Computed values

When Al2GeTe in I-42d is calculated with r2SCAN+rVV10, quasi-harmonic to first order, the c-axis CTE at 300 K (r2SCAN) is 4.9 ppm/K. We ran r2SCAN, quasi-harmonic to first order on Sn3SiO8 in Immm and found that its c-axis CTE at 300 K (r2SCAN) is 5.7 ppm/K. When AlHf2N MAX phase is calculated with r2SCAN+rVV10, quasi-harmonic to first order, the c-axis CTE at 300 K (r2SCAN) is 7.1 ppm/K. We ran r2SCAN+rVV10, quasi-harmonic to first order on chalcopyrite silver aluminium telluride and found that its c-axis CTE at 300 K (r2SCAN) is -1.9 ppm/K. When InCdAsS in P3m1 is calculated with r2SCAN+rVV10, quasi-harmonic to first order, the c-axis CTE at 300 K (r2SCAN) is 4.4 ppm/K. When gallium(III) phosphide is calculated with r2SCAN, quasi-harmonic to first order, the c-axis CTE at 300 K (r2SCAN) is 5.2 ppm/K. When it is measured, the linear thermal expansion coefficient is 5.3 10⁻⁶/K (zincblende, single crystal, 300 K, n-type, 1-8e16 cm-3). When AlSiP3 in Pnma is calculated with r2SCAN, quasi-harmonic to first order, the c-axis CTE at 300 K (r2SCAN) is 8.9 ppm/K. When Zn2SrO3 in Cmc21 is calculated with r2SCAN, quasi-harmonic to first order, the c-axis CTE at 300 K (r2SCAN) is 15.6 ppm/K. When Cu2AgPSe4 in I-42m is calculated with r2SCAN, quasi-harmonic to first order, the c-axis CTE at 300 K (r2SCAN) is -3.4 ppm/K. When aluminum antimonide is calculated with r2SCAN+rVV10, quasi-harmonic to first order, the c-axis CTE at 300 K (r2SCAN) is 4.3 ppm/K. As measured, it has a linear thermal expansion coefficient of 4 10⁻⁶/K (zincblende, 300 K).